Simulation summary

orthorhombic tridymite (silica) (space group C2221) by DFT-PBEsol => ΔH_f -2.88 eV per atom; vs expt.: SiO2 (alpha, P3121): formation enthalpy = -910.94 kJ/mol (298 K)